{"formula": "MnSnS4", "sg": "No. 10", "xc": "HSE", "calculated band gap E_g [eV]": 0.00}